NaSr2SbS4 in Cm, wavelength: 580, thickness: 500, diameter: 5, bias: 0, gap: HSE06, bands: semilocal by a photodiode's simulation (drift-diffusion, with HSE06's gap and AMSET on r2SCAN's bands) => photodiode 3 dB bandwidth 11.97 GHz, QE at 580 nm 50 %, product of 3 dB bandwidth and QE 6.03 GHz, J_sat 3726.4 A/cm²
Sr₃Ni₂Ge₂H₃F in Imm2, No. 44 by r2SCAN => D_calc 4.77 g cm⁻³, cohesion energy 3.83 eV per atom, total density of states (TDOS) at EF 0.203 per eV per atom